hexagonal LuTaN₂ (space group P6₃/mmc) by SevenNet-0 (machine-learned potential) -> E_f -1.6 eV per atom
HfZrTiTe6 (space group P3m1) by PBEsol+DMFT -> maximum PM-phase persistent d-shell moment 0.058 μB, maximum short-time (τ = 0) d-shell moment 1.453 μB, quasiparticle mass enhancement factor m*/m_b 1.045
orthorhombic NiPdCu₈In₂ (space group Immm) by HSEsol -> mean atomic volume 13 Å³ per atom
Cd7S4Se3 (space group R3m) by r²SCAN -> ρ 5.092 g/cm³, mean nearest-neighbour (NN) spacing 2.574 Å, a-axis lattice constant 4.235 Å, lattice constant c 72.58 Å, mean Cd-site bond distance (CN = 4) 2.594 Å
orthorhombic TiTa₂C₂ (space group Immm), lattice fixed to that of HfTa₂C₂ by r²SCAN -> mean nearest-neighbour (NN) spacing 2.197 Å, mean Ti-site bond distance (CN = 4) 2.268 Å
rhombohedral InGa₄N₄Sb (space group R3m) by GGA-PBEsol -> mean atomic volume 15 Å³ per atom
tetragonal Nd₂PSb (space group P4/mmm) by MACE-MPA-0 (machine-learned potential) (remark: not the ground state) -> C44 32.35 GPa, Poisson's ratio (Voigt–Reuss–Hill average) 0.215, polycrystalline P-wave velocity 4.393 km s⁻¹, polycrystalline shear wave velocity 2.648 km s⁻¹, Debye temperature from elastic constants 282.8 K
Heusler NbCo₂Sn by r²SCAN -> E_f -0.1 eV per atom